* the 180° domain wall on (010) in polar orthorhombic (Pca21) ZrO2, with the tetragonal pattern kept and the polar layers in register, at -1% biaxial strain across the polar axis: r2SCAN+rVV10 average bond length of Zr in the domain interior 2.151 Å, d<sub>mean</sub>(Zr) at the domain wall 2.228 Å, ⟨d(Zr)⟩, saddle point of wall motion 2.172 Å